pair of bare W(110) and, as its reference, amorphous SiO₂ with 4.1 OH/nm², initial uptake of tetrakis(dimethylamido)zirconium after the inhibitor aniline (100 Pa; a full layer wherever it stays), 10 Pa precursor partial pressure; transition-state theory on optB88-vdW//r2SCAN+rVV10 (no better than guessing on published processes) (remark: r2SCAN+rVV10 missed its lab check on sticking probabilities; first steps on ideal surfaces, not a film's selectivity; one patch of a glass that a learned potential made; the slab has a lower form; this approach missed its lab check on selectivity; uptake on SiO2 may be too high; uptake on W(110) is rough); log10 of the ratio of the uptake rate on W(110) to that on SiO₂ at 150 °C: -4.1; log10 of the ratio of the uptake rate on W(110) to that on SiO₂ at 250 °C: -5.5; log10 of the ratio of the uptake rate on W(110) to that on SiO₂ at 350 °C: -6.3